Calculated properties

When Te (tellurium) in Pbam, No. 55 (at 4 GPa) is calculated with GGA-PBEsol, the calculated bandgap energy is 0.0 eV. In the lab, Te (P3121) at ambient pressure shows a band gap of 0.33 eV (0 K). When In3GaAl4O12 in R3, No. 146 (at 20 GPa) is calculated with r²SCAN+rVV10, the calculated bandgap energy is 3.8 eV. We ran HSE06@PBE on RbNbWO6 in Imma, No. 74 and found that its calculated E_g^dir is 4.666 eV. We ran PET-MAD-S 1.6 (machine-learned potential) on CdHgZnTe3 in P3m1 (-3.6% biaxial strain in the (0001) plane) and found that its average volume per atom is 32 Å³ per atom. We ran GGA-PBE on EuNi2As2 in I4/mmm, No. 139 (+0.8% biaxial strain in the (001) plane) and found that its maximum local spin moment is 6.477 Bohr magnetons, its elastic strain energy is 0.815 meV atom⁻¹ and its ⟨σ_∥⟩ (tension positive) is 1.047 GPa. We ran GGA-PBE on LaF3 (lanthanum trifluoride) in Pnma, No. 62 and found that its density ρ is 5.555 g cm⁻³, its average nearest-neighbor distance is 2.461 Å, its unit-cell edge length a is 6.993 Å, its unit cell dimension b is 7.360 Å, its lattice constant c is 4.551 Å and its average La-site bond length (8 nearest neighbors) is 2.479 Å. Measurements on LaF3 (P-3c1) find a density of 5.94 g/cm³ (given as specific gravity). When TiNbSi4 in Amm2, No. 38 is calculated with LAK, the mean density of states in a window of roughly ±0.2 eV centred on E_F is 0.369 states/eV per atom. When Zr2CN in R-3m, No. 166 (+1.5% biaxial strain in the (0001) plane) is calculated with PW91, the mean density of states in a window of roughly ±0.2 eV centred on E_F is 0.260 states/eV per atom and the average Fermi velocity is 7.963 10⁵ m/s. We ran HSE06@PBE on TlGeI3 in Cmcm, No. 63 and found that its calculated E_g^dir is 2.403 eV. We ran r²SCAN on Hf3Zr3C4 in P3m1, No. 156 (on the lattice of Hf3Ti3C4) and found that its mean density of states in a window of roughly ±0.2 eV centred on E_F is 0.198 states/eV per atom. We ran GGA-PBE on HfV in P-6m2, No. 187 and found that its magnetic moment is 0.6 Bohr magnetons per atom. We ran WC on Gd2O2Se (gadolinium oxyselenide) in I4/mmm, No. 139 and found that its maximum local spin moment is 6.879 Bohr magnetons. When YGaN2 in R-3m, No. 166 is calculated with GGA-PBE, the density ρ is 6.340 g cm⁻³, the average nearest-neighbor distance is 2.276 Å, the unit-cell edge length a is 3.314 Å, the lattice constant c is 15.42 Å and the average Ga-site bond length (6 nearest neighbors) is 2.247 Å. When HgZnSe2 in P3m1 (on the lattice of HgZnS2) is calculated with HSE03, the calculated E_g^dir is 0.994 eV. We ran revPBE on GeS in Cmcm and found that its calculated bandgap energy is 0.4 eV. In the lab, GeS (phase not stated) shows a band gap of 1.65 eV (indirect, bulk). We ran HSEsol on SnHfS3 in Pnma, No. 62 (-3% uniaxial strain along [010], other dimensions held) and found that its calculated bandgap energy is 1.3 eV.